Simulation summary

r2SCAN+rVV10 predicts that the (111) surface plane of silver beryllium tin selenide (Ag$_{2}$BeSnSe$_{4}$) (I$\bar{4}$2m) (remark: may be polar) has a surface energy σ of 0.5 J/m2.

r2SCAN+U+rVV10 gives the (20$\bar{1}$) surface plane of gallium molybdenum oxide (GaMoO$_{4}$) (C2/m) a surface energy σ of 1.0 J/m2.

r2SCAN gives the (201) surface plane of niobium gallium silicide (Nb$_{3}$GaSi) (Cmmm) a surface energy σ of 2.5 J/m2.

r2SCAN gives the Sc$_{3}$PN(010) surface (Pnma) a surface energy σ of 1.4 J/m2.

r2SCAN+D4 gives the (0001) surface of Th2GeI2 (R-3m) a surface energy σ of 0.1 J/m2.

r2SCAN+rVV10 gives the (001) surface plane of potassium zinc telluride (K$_{2}$Zn$_{3}$Te$_{4}$) (Ibam) a surface energy σ of 0.3 J/m2.

r2SCAN gives the (1-10) surface of Ba8BiRh7F40 (P-1) a surface energy σ of 0.7 J/m2.

r2SCAN gives the (021) surface plane of nickel silicide (Ni$_{5}$Si$_{2}$) (Cccm) (no spin) a surface energy σ of 2.1 J/m2.

r2SCAN predicts that the intermetallic Y$_{3}$Pd$_{4}$(3$\bar{2}$$\bar{1}$2) surface (R$\bar{3}$) has a surface energy σ of 1.3 J/m2.

r2SCAN gives the (10$\bar{1}$2) surface plane of radium tin oxide (RaSn$_{3}$O$_{4}$) (P$\bar{6}$2c) a surface energy σ of 0.6 J/m2.

r2SCAN predicts that the (110) surface plane of indium aluminum arsenide (In$_{2}$AlAs$_{3}$) (I$\bar{4}$m2) has a surface energy σ of 0.8 J/m2.

r2SCAN gives the (10-10) surface of Li5MgPb3 (P3m1) a surface energy σ of 0.5 J/m2.

r2SCAN predicts that the (111) surface plane of bismuth molybdenum oxide (BiMoO$_{4}$) (Cmcm) has a surface energy σ of 0.8 J/m2.

PBEsol predicts that the (100) surface of Cr3Ni12Zn (P4/mmm) has a surface energy σ of 2.7 J/m2.

PBEsol gives the (10-11) surface of GaTi3N2 (P63/mmc) a surface energy σ of 2.0 J/m2.

r2SCAN predicts that the LiAg$_{7}$Cr$_{8}$Hf$_{8}$S$_{32}$(001) surface (Fmm2) has a surface energy σ of 0.7 J/m2.